First-principles data

Compound & Theory & Remark & Result \\
\hline
cubic BN(100)/SiO2(001) [P4_12_12] junction & r2SCAN+rVV10 with HSE06 band edges & - & valence band discontinuity ΔE_v (positive if higher in BN) 3.19 eV; conduction band discontinuity ΔE_c (positive if higher in BN) 1.43 eV \\
CaZrO3(010)/ZnIn2Se4(100) junction & r2SCAN+rVV10 with HSE06 band edges & - & valence band discontinuity ΔE_v (positive if higher in CaZrO3) -1.36 eV; conduction band discontinuity ΔE_c (positive if higher in CaZrO3) 2.46 eV \\
WSe2(0001)/ZnSe(110) junction & r2SCAN+rVV10 with HSE06 band edges & - & valence band discontinuity ΔE_v (positive if higher in WSe2) 1.13 eV; conduction band discontinuity ΔE_c (positive if higher in WSe2) 0.20 eV \\
cubic BN(110)/InAs(110) junction & r2SCAN+rVV10 with HSE06 band edges & - & valence band discontinuity ΔE_v (positive if higher in BN) -1.91 eV; conduction band discontinuity ΔE_c (positive if higher in BN) 3.59 eV \\
AgGaTe2(103)/AgAlTe2(103) junction, fit 3 & r2SCAN+rVV10 with HSE06 band edges & not checked against measurements & valence band discontinuity ΔE_v (positive if higher in AgGaTe2) 0.32 eV; conduction band discontinuity ΔE_c (positive if higher in AgGaTe2) -0.59 eV \\
R-3c Al2O3(0001) on Fddd RuGa2(001) & r2SCAN+rVV10 with HSE06 band edges & - & valence band discontinuity ΔE_v (positive if higher in Al2O3) -4.01 eV; conduction band discontinuity ΔE_c (positive if higher in Al2O3) 3.60 eV \\
tetragonal GeO2(100)/PrOBr(001) junction & r2SCAN+rVV10 with HSE06 band edges & 4f levels left out & valence band discontinuity ΔE_v (positive if higher in GeO2) -1.72 eV; conduction band discontinuity ΔE_c (positive if higher in GeO2) -3.35 eV \\
AlGaAs2(112) [zincblende (110)]/AlInN2(100) [wurtzite (11-20)] junction & r2SCAN+rVV10 with HSE06 band edges & - & valence band discontinuity ΔE_v (positive if higher in AlGaAs2) 0.95 eV; conduction band discontinuity ΔE_c (positive if higher in AlGaAs2) 0.19 eV \\
CuAlSe2(101)/CuInS2(101) junction & r2SCAN+rVV10 with dielectric-dependent hybrid r2SCAN band edges & not checked against measurements & valence band discontinuity ΔE_v (positive if higher in CuAlSe2) -0.18 eV; conduction band discontinuity ΔE_c (positive if higher in CuAlSe2) 1.23 eV \\
cubic CdS(110)/CdSnP2(110) junction & r2SCAN+rVV10 with HSE06 band edges & not checked against measurements & valence band discontinuity ΔE_v (positive if higher in CdS) -0.95 eV; conduction band discontinuity ΔE_c (positive if higher in CdS) -0.04 eV \\
F-43m SiC(110) on F-43m BAs(110) & r2SCAN+rVV10 with HSE06 band edges & - & valence band discontinuity ΔE_v (positive if higher in SiC) -0.89 eV; conduction band discontinuity ΔE_c (positive if higher in SiC) -0.42 eV \\
FeSi(110)/SrBi2O4(100) junction & r2SCAN+rVV10 with HSE06 band edges & - & valence band discontinuity ΔE_v (positive if higher in FeSi) 2.48 eV; conduction band discontinuity ΔE_c (positive if higher in FeSi) 0.40 eV \\
GaSb(110)/CdZnTe2(100) [zincblende (110)] junction, fit 3 & r2SCAN+rVV10 & this method missed its lab check & valence band discontinuity ΔE_v (positive if higher in GaSb) 0.67 eV; conduction band discontinuity ΔE_c (positive if higher in GaSb) -0.16 eV \\
Ag2GeO3(001)/CsCl(110) junction & r2SCAN+rVV10 with HSE06 band edges & - & valence band discontinuity ΔE_v (positive if higher in Ag2GeO3) 1.94 eV; conduction band discontinuity ΔE_c (positive if higher in Ag2GeO3) -3.41 eV \\
MgSiAs2(110)/ZnSnP2(110) junction & r2SCAN+rVV10 with HSE06 band edges & this method missed its lab check & valence band discontinuity ΔE_v (positive if higher in MgSiAs2) -0.23 eV; conduction band discontinuity ΔE_c (positive if higher in MgSiAs2) -0.19 eV \\
P-4m2 Ga2AsP(100) [zincblende (110)] on F-43m ZnS(110) & r2SCAN+rVV10 with dielectric-dependent hybrid r2SCAN band edges & not checked against measurements & valence band discontinuity ΔE_v (positive if higher in Ga2AsP) 1.68 eV; conduction band discontinuity ΔE_c (positive if higher in Ga2AsP) -0.44 eV \\
Immm Na2PtO2(001) on I-42d CuInTe2(110) & r2SCAN+rVV10 with HSE06 band edges & - & valence band discontinuity ΔE_v (positive if higher in Na2PtO2) -0.44 eV; conduction band discontinuity ΔE_c (positive if higher in Na2PtO2) 1.92 eV \\
GdVO4(100)/rhombohedral InSe(0001) junction & r2SCAN+rVV10 with HSE06 band edges & 4f levels left out & valence band discontinuity ΔE_v (positive if higher in GdVO4) -2.98 eV; conduction band discontinuity ΔE_c (positive if higher in GdVO4) 0.35 eV \\
Lu2O3(100)/NiSi3P4(100) junction & r2SCAN+rVV10 with HSE06 band edges & - & valence band discontinuity ΔE_v (positive if higher in Lu2O3) -2.71 eV; conduction band discontinuity ΔE_c (positive if higher in Lu2O3) 2.10 eV \\
ZnGeP2(101)/CuInS2(101) junction, fit 2 & HSE06 & this method missed its lab check & valence band discontinuity ΔE_v (positive if higher in ZnGeP2) 0.16 eV; conduction band discontinuity ΔE_c (positive if higher in ZnGeP2) 0.84 eV \\
Th2N2Te(101)/GeSe(100) junction & r2SCAN+rVV10 with HSE06 band edges & - & valence band discontinuity ΔE_v (positive if higher in Th2N2Te) 0.08 eV; conduction band discontinuity ΔE_c (positive if higher in Th2N2Te) 0.80 eV \\
K3Sb(0001)/Hf2N2S(0001) junction & r2SCAN+rVV10 with HSE06 band edges & - & valence band discontinuity ΔE_v (positive if higher in K3Sb) 1.39 eV; conduction band discontinuity ΔE_c (positive if higher in K3Sb) 0.51 eV \\
LaCuOS(001)/ZnPtF6(11-20) junction & r2SCAN+rVV10 with HSE06 band edges & - & valence band discontinuity ΔE_v (positive if higher in LaCuOS) 2.75 eV; conduction band discontinuity ΔE_c (positive if higher in LaCuOS) 1.34 eV \\
Pnnm FeAs2(101) on Fd-3m Ge(110) & r2SCAN+rVV10 with HSE06 band edges & - & valence band discontinuity ΔE_v (positive if higher in FeAs2) -0.62 eV; conduction band discontinuity ΔE_c (positive if higher in FeAs2) 0.03 eV \\